Al5Rh4Ti in P4/mmm
functional: hybrid DFT (HSE06)
remark: doubtful: it includes the strain energy of another functional's geometry
ΔHf: -1.2 eV per atom

MnV4 in I4/m
functional: hybrid DFT (HSE06)
ΔHf: 0.2 eV per atom